First-principles data

[DFT (r2SCAN)] interfacial Sb_Si in the abrupt model of SiO₂ on Si(111), 1.95×10¹⁴ atoms/cm² (remark: a nearly equal site gives another shift; includes band bending; an idealized interface; this method failed its lab check): upward shift of the SiO₂ band edges relative to silicon caused by the dopant = -0.55 eV
[r2SCAN+rVV10] cubic GeTe(100)/Gd₂O₃(110) interface: work of separation (WoS) = 0.88 J/m2, closest atomic contact across the interface = 1.86 Å, interface dipole Δ = 1.89 eV
[DFT (r2SCAN)] ZrVSi deposited on c-BN(001): interfacial energy γ = 3.21 J/m2
[DFT (r2SCAN)] NiSi deposited on GaAs(100): interfacial energy γ = 1.46 J/m2
[r2SCAN+rVV10] FeRh(100)/Ba₃P₄(100) interface (remark: this method failed a lab check: work of separation): work of separation (WoS) = 2.84 J/m2
[r2SCAN+rVV10] Pm-3m TiRu(111) on P-3c1 Mg4Nb2O9(0001) (remark: this method failed a lab check: work of separation): work of separation (WoS) = 1.66 J/m2
[r2SCAN+rVV10] CuAl(001)/LaCuO₂(011̄2) interface: closest atomic contact across the interface = 1.78 Å, interface dipole Δ = 1.47 eV
[r2SCAN+rVV10] Al-ended γ-LiAlO2-structured LiAlO₂(101)–AgMg(110) interface: metal–substrate distance = 1.61 Å
[r2SCAN+rVV10] LaCd(110)/CdAs₂O₆(101̄1) interface (remark: this method failed a lab check: work of separation): work of separation (WoS) = 3.89 J/m2
[r2SCAN+rVV10] cubic C(110)/ZnPtF₆(011̄2) interface: closest atomic contact across the interface = 1.36 Å
[r2SCAN+rVV10] ZrSi(010)/BaB₂Se₆(001) interface: closest atomic contact across the interface = 2.29 Å, interface dipole Δ = 0.26 eV
[DFT (r2SCAN)] ZrW₂ deposited on 6H-SiC(0001̄): interfacial energy γ = 0.95 J/m2
[HSE06+SOC] Ge/Al0.625Ga0.375As0.6875P0.3125 on Ge(110): VBM of the first layer relative to the second layer = 1.089 eV, calculated energy gap of the first layer = 0.716 eV, calculated energy gap of the second layer = 1.968 eV
[r2SCAN+rVV10] PtSi(100)/ilmenite-type CaSnO₃(011̄2) interface: closest atomic contact across the interface = 1.65 Å, interface dipole Δ = 1.18 eV
[DFT (r2SCAN)] Nb₃Os deposited on CdS(0001̄): interfacial energy γ = 0.17 J/m2
[DFT (r2SCAN)] substitutional Zr on the Ni site at the NiSi₂(111)/Si(111) interface, type A orientation, 1.95×10¹⁴ atoms/cm² (remark: another sort of site lies lower; an idealized interface; this method failed its lab check): ΦBn = 0.19 eV, p-type Schottky barrier height = 0.59 eV